At the r²SCAN level, Vac_Al× (site 2 of 3) in WAl3 (No. 25) (W-rich environment, 32 atoms per supercell) shows a defect formation energy of 1.95 eV.
At the PET-OMat-S (machine-learned potential) level, Vac_Pt× (site 2 of 3) in Ti5Pt5Ge3Si2 (No. 44) (30-atom supercell, referenced to the pure elements) shows a defect formation energy of 3.26 eV.
At the MACE-MPA-0 (machine-learned potential) level, Vac_Ir× (site 2 of 2) in Ir2Ni (No. 62) (Ir-rich environment, 24 atoms per supercell) shows a defect formation energy of 1.54 eV.
At the HSE06 level, Vac_Ir× (site 3 of 3) in La4Ir3Cu (No. 25) (32-atom supercell, referenced to the pure elements) (remark: doubtful: it includes the strain energy of another functional's geometry) shows a defect formation energy of 1.31 eV.
At the optB88-vdW level, Vac_Cu× (site 2 of 2) in Cu3AlS4 (No. 121) (40-atom supercell, referenced to the pure elements) (remark: doubtful: it includes the strain energy of another functional's geometry) shows a defect formation energy of 1.49 eV.
At the PBEsol level, Ti_Pd× in Ti2PdN (No. 166) (28-atom supercell, referenced to the pure elements) shows a defect formation energy of 0.71 eV.
At the PET-OMAD-S (machine-learned potential) level, Vac_In× (6-fold site) in La2Zn2In3 (No. 11) (28-atom supercell, referenced to the pure elements) shows a defect formation energy of 1.51 eV.
At the PBEsol level, N_i× in CaCu7O12 (No. 204) (40-atom supercell, referenced to the pure elements) shows a defect formation energy of 1.69 eV.
According to PET-MAD-S 1.6 (machine-learned potential), Sn_Te× (next to 2 Pb and 4 Sn) in SrPb2SnTe4 (No. 123) (32-atom supercell, referenced to the pure elements) has a defect formation energy of 1.67 eV.
At the PBEsol level, H_i× in MgIr3 (No. 139) (Ir-rich environment, 32 atoms per supercell) shows a defect formation energy of 0.19 eV.
At the HSE06 level, Vac_Se× (site 1 of 2) in KSe (No. 189) (K-rich environment, 36 atoms per supercell) (remark: doubtful: it includes the strain energy of another functional's geometry) shows a defect formation energy of -1.14 eV.
At the MACE-MPA-0 (machine-learned potential) level, Vac_O× (next to 1 Ge and 2 Hf) in HfGeO4 (No. 65) (24-atom supercell, referenced to the pure elements) shows a defect formation energy of 5.26 eV.
At the r²SCAN level, a neutral Sc vacancy in Sc3Ir2CoSn3 (P-62m) (27-atom cell, from the pure elements) shows a defect formation energy of 4.02 eV.
At the r²SCAN level, Al_Cu× in Ru2CuAl3 (No. 123) (24-atom supercell, referenced to the pure elements) shows a defect formation energy of 0.33 eV.
According to r2SCAN+D3(BJ), a neutral Ta-on-Sn antisite (site 2 of 2) in Ta2Sn2S7Se (P3m1) (48-atom cell, from the pure elements) has a defect formation energy of -1.43 eV.
At the MS-PBEl level, Al_Zn× in Pt5ZnAl2 (No. 65) (32-atom supercell, referenced to the pure elements) (remark: doubtful: it includes the strain energy of another functional's geometry) shows a defect formation energy of -1.27 eV.
According to HSE06, a neutral Sn vacancy in Ca3Sn (P63/m) (24-atom cell, Ca-rich) (remark: doubtful: it includes the strain energy of another functional's geometry) has a defect formation energy of 1.52 eV.
At the rVV10 level, Vac_As× (site 1 of 3) in TeAs2 (No. 164) (Te-rich environment, 63 atoms per supercell) (remark: doubtful) shows a defect formation energy of 1.48 eV.
According to r²SCAN, Si_Pd× in La2PdSi3 (No. 69) (24-atom supercell, referenced to the pure elements) has a defect formation energy of 1.38 eV.
According to r2SCAN+D3(BJ)-ATM, Vac_Br× in a sheet of ZnBr2 (Zn-rich environment, 36 atoms per supercell) (remark: doubtful: it includes the strain energy of another functional's geometry) has a defect formation energy of 2.86 eV.
At the HSE06 level, a neutral H interstitial in Sr2Rh3PdGe4 (P-4m2) (30-atom cell, from the pure elements) (remark: doubtful: it includes the strain energy of another functional's geometry) shows a defect formation energy of 0.15 eV.
At the LDA level, S_Sn× in a sheet of ZrSnS4 (36-atom supercell, referenced to the pure elements) (remark: doubtful: it includes the strain energy of another functional's geometry) shows a defect formation energy of 2.52 eV.
At the PBEsol level, a neutral Sn interstitial in Ti6GaSn2 (P31m) (27-atom cell, from the pure elements) shows a defect formation energy of 3.38 eV.
According to optB88-vdW, Vac_Pb× (site 2 of 2) in Pb2TiSnO6 (No. 146) (30-atom supercell, referenced to the pure elements) (remark: doubtful: it includes the strain energy of another functional's geometry) has a defect formation energy of 4.93 eV.
At the MACE-MPA-0 (machine-learned potential) level, Vac_Ni× in Sc2Ni3Si (No. 194) (36-atom supercell, referenced to the pure elements) shows a defect formation energy of 2.06 eV.
According to LDA, Vac_As× in AgIn3As2Se2 (No. 115) (32-atom supercell, referenced to the pure elements) has a defect formation energy of 2.41 eV.
According to PBEsol, a neutral Ga-on-Ge antisite (site 5 of 5) in Ti4GaGe7 (C2) (48-atom cell, from the pure elements) has a defect formation energy of 0.03 eV.
At the PBEsol level, Vac_Cl× (next to 1 Mn) in Cs2CuMnCl6 (No. 139) (30-atom supercell, referenced to the pure elements) (remark: doubtful) shows a defect formation energy of 1.67 eV.
At the HSE06 level, a neutral S vacancy (site 1 of 3) in Zn8S3Se5 (R3m) (48-atom cell, from the pure elements) shows a defect formation energy of 3.98 eV.
According to HSE06, Vac_Al× (site 1 of 7) in Al7P4As3 (No. 8) (42-atom supercell, referenced to the pure elements) has a defect formation energy of 5.27 eV.
According to LDA, a neutral Sn vacancy in Ag5InSn (P4/mmm) (28-atom cell, from the pure elements) (remark: doubtful: it includes the strain energy of another functional's geometry) has a defect formation energy of 1.90 eV.
At the r²SCAN level, a neutral Nb-on-Ga antisite in Nb2GaC (R-3m) (28-atom cell, from the pure elements) shows a defect formation energy of -0.13 eV.